We ran LAK on tungsten titanium oxide (WTiO4) (Cmmm) ((010)-plane biaxial strain: +3%) and found that its computed band gap Eg is 0.0 eV.
When cesium sodium iodide (Cs2NaI3) (P-3m1) is calculated with PBE, the K0 is 10 GPa.
When Li2CoCl4 (Cmmm) (-1.5% biaxial strain in the (001) plane) is calculated with MACE-MPA-0 (machine-learned potential), the E_strain is 1.673 meV/atom and the average in-plane stress (tensile positive) is -0.938 GPa.
We ran PBEsol on δ2-MoN ((0001)-plane biaxial strain: +1.5%) and found that its a-axis lattice constant is 2.875 angstrom, its length of lattice vector c is 5.591 angstrom, its ρ is 9.123 g/cm^3, its mean distance to the closest neighbouring atom is 2.170 angstrom, its shortest center-to-vertex distance in the N coordination polyhedron is 2.170 angstrom and its longest N–neighbour distance in the first coordination sphere is 2.170 angstrom. In experiments on unstrained MoN (hexagonal), the density is 9.18 g/cm³ (theoretical density).